Simulation summary

PBEsol predicts that a neutral P vacancy (next to 5 Co and 1 Ni) in Co3NiP4 (Pm) (32-atom cell, from the pure elements) has a defect formation energy of 1.2 eV.
SevenNet-0 (machine-learned potential) gives the point defect V<sub>Al</sub><sup>0</sup> (14-fold site) in ScMn<sub>4</sub>Al<sub>8</sub> (I4/mmm) (26-atom supercell, referenced to the pure elements) a defect formation energy of 1.3 eV.